First-principles data

crystal & system & functional & remark & Bader charge of Zr (ground state) [e] & Bader charge of Zr (with the core hole, counting its charge) [e] \\
\hline
OH-terminated m-ZrO$_2$($\bar{1}$11) (4.5 bridging OH nm⁻²) & surface Zr atom (bonded to 6 O; 1.2 Å below the adsorbate-free surface's top heavy atom) beside the adsorbed product of the step O-H* + (O)2Zr(C5H5)(NMe2)* → (O)3Zr(C5H5)* + HNMe2 (earlier: ZrCp(NMe2)3 binds at O-H and loses NMe2 as HNMe2, then the grafted group loses NMe2 as HNMe2 to another O-H), coverage 0.75 per nm² & r2SCAN on r2SCAN+rVV10 geometries & the product may have lower forms & 2.67 & 2.71 \\